Simulation summary

Task: estimate the DFT-r2SCAN result for a Zn atom (bonded to 5 O; 3.85 Å from the defect) at an O vacancy (charge 0; the missing O was bonded to 2 In, 1 Ga and 1 Zn; nearest metals In at 1.7 Å, Ga at 1.8 Å, In at 2.7 Å, Zn at 2.7 Å and Ga at 3.6 Å) in amorphous In-Ga-Zn oxide (In:Ga:Zn = 3:1:2) (remark: not checked against measurements; a learned potential made the glass; with the core hole its sign may differ).
Answer: initial-state Zn 1s binding-energy shift (relative to its element's mean in the defect-free film) 0.12 eV and initial-state Zn 1s binding-energy shift (relative to the same atom without the defect) -0.03 eV

Task: estimate the DFT-r2SCAN result for a Zn atom (bonded to 3 O; 3.12 Å from the defect) at interstitial H (charge +1; as a hydroxyl; nearest metals Ga at 2.5 Å, Zn at 2.6 Å, In at 3.0 Å, Zn at 3.0 Å and Zn at 3.1 Å) in amorphous mixed oxide of indium, gallium and zinc in the atomic proportions 1:3:6 (remark: not checked against measurements; a learned potential made the glass; without the cell's charged background, about 0.2 eV higher per unit of positive charge; with the core hole its sign may differ).
Answer: initial-state Zn 1s binding-energy shift (relative to its element's mean in the defect-free film) 0.75 eV and initial-state Zn 1s binding-energy shift (relative to the same atom without the defect) 0.08 eV

Q: What does DFT-r2SCAN give for a Zn atom (bonded to 4 O; 3.73 Å from the defect) at interstitial H (charge +1; as a hydroxyl; nearest metals Zn at 2.3 Å, Zn at 2.5 Å, Zn at 2.5 Å, In at 2.6 Å and Zn at 2.7 Å) in amorphous In-Zn-O with In:Zn = 1:2 (remark: not checked against measurements; a learned potential made the glass; without the cell's charged background, about 0.2 eV higher per unit of positive charge; with the core hole its sign may differ)?
A: The initial-state Zn 1s binding-energy shift (relative to its element's mean in the defect-free film) is 0.08 eV and the initial-state Zn 1s binding-energy shift (relative to the same atom without the defect) is 0.19 eV.

Task: estimate the DFT-r2SCAN result for a Zn atom (bonded to 5 O; 3.71 Å from the defect) at an O vacancy (charge 0; the missing O was bonded to 2 Ga and 1 Zn; nearest metals Ga at 1.4 Å, Ga at 1.6 Å, Zn at 2.4 Å, Ga at 3.1 Å and Ga at 3.3 Å) in amorphous Ga-Zn-O with Ga:Zn = 2:1 (remark: not checked against measurements; a learned potential made the glass; with the core hole its sign may differ).
Answer: initial-state Zn 1s binding-energy shift (relative to its element's mean in the defect-free film) 0.17 eV and initial-state Zn 1s binding-energy shift (relative to the same atom without the defect) -0.10 eV

Task: estimate the DFT-r2SCAN result for a Zn atom (bonded to 4 O; 2.86 Å from the defect) at interstitial H (charge +1; as a hydroxyl; nearest metals Zn at 2.2 Å, Zn at 2.5 Å, Ga at 2.7 Å, Zn at 2.7 Å and Ga at 2.8 Å) in amorphous Ga-Zn-O with Ga:Zn = 1:1 (remark: not checked against measurements; a learned potential made the glass; includes a lasting rearrangement of the glass; without the cell's charged background, about 0.2 eV higher per unit of positive charge; with the core hole its sign may differ).
Answer: initial-state Zn 1s binding-energy shift (relative to its element's mean in the defect-free film) -0.03 eV and initial-state Zn 1s binding-energy shift (relative to the same atom without the defect) 0.16 eV

Task: estimate the DFT-r2SCAN result for a Zn atom (bonded to 4 O; 3.75 Å from the defect) at an O vacancy (charge 0; the missing O was bonded to 4 Zn; nearest metals Zn at 1.3 Å, Zn at 1.7 Å, Zn at 1.8 Å, Zn at 2.9 Å and Zn at 3.5 Å) in amorphous Ga-Zn-O with Ga:Zn = 1:5 (remark: not checked against measurements; a learned potential made the glass; with the core hole its sign may differ).
Answer: initial-state Zn 1s binding-energy shift (relative to its element's mean in the defect-free film) -0.23 eV and initial-state Zn 1s binding-energy shift (relative to the same atom without the defect) -0.15 eV

Task: estimate the DFT-r2SCAN result for a Zn atom (bonded to 4 O; 3.93 Å from the defect) at an O vacancy with one H 4.2 Å away (charge -1; as H on metal; the missing O was bonded to 4 Zn; the metals nearest to the vacant site are Zn at 1.5 Å, Zn at 1.7 Å, In at 2.1 Å, Zn at 2.7 Å and Zn at 3.3 Å) in amorphous mixed oxide of indium, gallium and zinc in the atomic proportions 1:1:4 (remark: not checked against measurements; a learned potential made the glass; it may ionize in a larger cell; metals trap two of the electrons, and in HSE06 such forms are almost never as stable as charge +1; without the cell's charged background, about 0.2 eV higher per unit of positive charge; with the core hole its sign may differ).
Answer: initial-state Zn 1s binding-energy shift (relative to its element's mean in the defect-free film) 0.03 eV and initial-state Zn 1s binding-energy shift (relative to the same atom without the defect) 0.08 eV

Q: What does DFT-r2SCAN give for a Zn atom (bonded to 4 O; 3.13 Å from the defect) at interstitial H (charge -1; as a hydroxyl; nearest metals Zn at 2.4 Å, Zn at 2.5 Å, In at 2.7 Å, In at 3.0 Å and Zn at 3.1 Å) in amorphous mixed oxide of indium, gallium and zinc in the atomic proportions 5:1:3 (remark: not checked against measurements; a learned potential made the glass; it may ionize in a larger cell; metals trap two of the electrons, and in HSE06 such forms are almost never as stable as charge +1; without the cell's charged background, about 0.2 eV higher per unit of positive charge; with the core hole its sign may differ)?
A: The initial-state Zn 1s binding-energy shift (relative to its element's mean in the defect-free film) is -0.45 eV and the initial-state Zn 1s binding-energy shift (relative to the same atom without the defect) is -0.33 eV.

Task: estimate the DFT-r2SCAN result for a Zn atom (bonded to 4 O; 2.36 Å from the defect) at an O vacancy holding two H (charge +2; as one H on metal and a hydroxyl; the missing O was bonded to 2 In and 2 Zn; nearest metals Zn at 1.9 Å, Zn at 1.9 Å, In at 2.6 Å, In at 2.9 Å and Zn at 3.3 Å) in amorphous In-Zn-O with In:Zn = 1:5 (remark: not checked against measurements; a learned potential made the glass; without the cell's charged background, about 0.2 eV higher per unit of positive charge; with the core hole its sign may differ).
Answer: initial-state Zn 1s binding-energy shift (relative to its element's mean in the defect-free film) 0.03 eV and initial-state Zn 1s binding-energy shift (relative to the same atom without the defect) -0.15 eV

Q: What does DFT-r2SCAN give for a Zn atom (bonded to 4 O; 3.10 Å from the defect) at two interstitial H from a split H2 (charge 0; as one H on metal and a hydroxyl; the metals nearest to either H are Zn at 1.6 Å, Zn at 1.7 Å, In at 2.6 Å, Zn at 2.6 Å and In at 2.6 Å) in amorphous In-Zn-O with In:Zn = 2:1 (remark: not checked against measurements; a learned potential made the glass; with the core hole its sign may differ)?
A: The initial-state Zn 1s binding-energy shift (relative to its element's mean in the defect-free film) is -0.46 eV and the initial-state Zn 1s binding-energy shift (relative to the same atom without the defect) is 0.01 eV.

Task: estimate the DFT-r2SCAN result for a Zn atom (bonded to 4 O; 2.52 Å from the defect) at an O vacancy with one H 2.2 Å away (charge -1; as H on metal; the missing O was bonded to 2 Ga and 1 Zn; the metals nearest to the vacant site are Ga at 1.6 Å, Ga at 1.6 Å, Zn at 2.1 Å, Ga at 3.2 Å and Zn at 3.4 Å) in a-InGaZnO4 model prepared by cooling at 3 K/ps (remark: not checked against measurements; a learned potential made the glass; metals trap two of the electrons, and in HSE06 such forms are almost never as stable as charge +1; without the cell's charged background, about 0.2 eV higher per unit of positive charge; with the core hole its sign may differ).
Answer: initial-state Zn 1s binding-energy shift (relative to its element's mean in the defect-free film) 0.19 eV and initial-state Zn 1s binding-energy shift (relative to the same atom without the defect) -0.12 eV

Task: estimate the DFT-r2SCAN result for a Zn atom (bonded to 6 O; to 5 O without the defect; 3.45 Å from the defect) at interstitial H (charge -1; as a hydroxyl; nearest metals Ga at 2.3 Å, Zn at 2.5 Å, Zn at 3.0 Å, In at 3.2 Å and Zn at 3.4 Å) in amorphous mixed oxide of indium, gallium and zinc in the atomic proportions 1:3:2 (remark: not checked against measurements; a learned potential made the glass; metals trap two of the electrons, and in HSE06 such forms are almost never as stable as charge +1; without the cell's charged background, about 0.2 eV higher per unit of positive charge; with the core hole its sign may differ).
Answer: initial-state Zn 1s binding-energy shift (relative to its element's mean in the defect-free film) -0.01 eV and initial-state Zn 1s binding-energy shift (relative to the same atom without the defect) 0.05 eV

Task: estimate the DFT-r2SCAN result for a Zn atom (bonded to 4 O; 2.48 Å from the defect) at interstitial H (charge -1; as H on metal; nearest metals Zn at 1.6 Å, Zn at 1.7 Å, Ga at 2.5 Å, Zn at 2.5 Å and Ga at 3.0 Å) in amorphous mixed oxide of indium, gallium and zinc in the atomic proportions 2:1:3 (remark: not checked against measurements; a learned potential made the glass; usually not the lowest form at this charge; without the cell's charged background, about 0.2 eV higher per unit of positive charge; with the core hole its sign may differ).
Answer: initial-state Zn 1s binding-energy shift (relative to its element's mean in the defect-free film) -0.16 eV and initial-state Zn 1s binding-energy shift (relative to the same atom without the defect) 0.07 eV

Q: What does DFT-r2SCAN give for a Zn atom (bonded to 4 O; 3.71 Å from the defect) at an O vacancy holding one H (charge +1; as H on metal; the missing O was bonded to 2 Ga and 1 Zn; nearest metals Ga at 1.9 Å, Ga at 1.9 Å, Zn at 2.3 Å, Zn at 3.6 Å and Zn at 3.7 Å) in amorphous mixed oxide of indium, gallium and zinc in the atomic proportions 1:4:1 (remark: not checked against measurements; a learned potential made the glass; without the cell's charged background, about 0.2 eV higher per unit of positive charge; with the core hole its sign may differ)?
A: The initial-state Zn 1s binding-energy shift (relative to its element's mean in the defect-free film) is -0.31 eV and the initial-state Zn 1s binding-energy shift (relative to the same atom without the defect) is -0.03 eV.

Q: What does DFT-r2SCAN give for a Zn atom (bonded to 4 O; 3.38 Å from the defect) (the lower in shift of 2 such) at an O vacancy holding one H (charge +1; as H on metal; the missing O was bonded to 1 Ga and 2 Zn; nearest metals Ga at 1.8 Å, Zn at 1.9 Å, Zn at 2.4 Å, Zn at 3.3 Å and Zn at 3.4 Å) in amorphous Ga-Zn-O with Ga:Zn = 1:2 (remark: not checked against measurements; a learned potential made the glass; without the cell's charged background, about 0.2 eV higher per unit of positive charge; with the core hole its sign may differ)?
A: The initial-state Zn 1s binding-energy shift (relative to its element's mean in the defect-free film) is -0.04 eV and the initial-state Zn 1s binding-energy shift (relative to the same atom without the defect) is 0.11 eV.

Q: What does DFT-r2SCAN give for a Zn atom (bonded to 5 O; 3.54 Å from the defect) at an O vacancy holding one H (charge -1; as H on metal; the missing O was bonded to 3 In; nearest metals In at 1.9 Å, In at 2.0 Å, In at 3.4 Å, In at 3.5 Å and Zn at 3.5 Å) in amorphous In-Zn oxide (In:Zn = 5:1) (remark: not checked against measurements; a learned potential made the glass; it may ionize in a larger cell; metals trap two of the electrons, and in HSE06 such forms are almost never as stable as charge +1; without the cell's charged background, about 0.2 eV higher per unit of positive charge; with the core hole its sign may differ)?
A: The initial-state Zn 1s binding-energy shift (relative to its element's mean in the defect-free film) is -0.16 eV and the initial-state Zn 1s binding-energy shift (relative to the same atom without the defect) is 0.07 eV.